DFT results

At the DFT-PBEsol level, NiSi2Y2 in C2/m shows an average bond length from Si to its 2 closest atoms of 2.400 angstrom.